Computed values

| Formula | Symmetry | Functional | Average nearest-neighbor distance at the 6-coordinate Cd site [Å] |
|---|---|---|---|
| PbCdSSe | C2/m | r²SCAN | 2.821 |